Calculated properties

Q: What does r2SCAN + SOC give for C2H6N10 [No. 2]?
A: The r2SCAN gap with the coupling is 4.59 eV.

Task: estimate the r2SCAN + SOC result for CaCu2S2 [No. 164].
Answer: r2SCAN gap with the coupling 1.61 eV

Q: What does r2SCAN + SOC give for Rb2Tl2HgBr6 [No. 12]?
A: The r2SCAN gap with the coupling is 2.16 eV.

Task: estimate the r2SCAN + SOC result for KGa2Cl7 [No. 33].
Answer: r2SCAN gap with the coupling 4.92 eV

Task: estimate the r2SCAN + SOC result for Sn(SeO3)2 [No. 146].
Answer: r2SCAN gap with the coupling 3.60 eV

Q: What does r2SCAN + SOC give for C10H16Cl4N6Pd [No. 2]?
A: The r2SCAN gap with the coupling is 1.45 eV.

Q: What does r2SCAN + SOC give for CsRbTl2Br8 [No. 82]?
A: The r2SCAN gap with the coupling is 2.15 eV.

Q: What does r2SCAN + SOC give for Li3Mg5PbSb3 [No. 160]?
A: The r2SCAN gap with the coupling is 0.18 eV.